{"compound": "MgCuO2", "space_group": "No. 99", "system": "under 4 GPa", "method": "rev-vdW-DF2", "volume [A^3/atom]": 11.9}
{"compound": "PbVO3", "space_group": "No. 99", "system": "ε_biax = +0.75% in the (001) plane", "method": "PBEsol", "remark": "doubtful: the gap is so narrow that the bands may be inverted", "electron effective mass [m₀]": 3.46}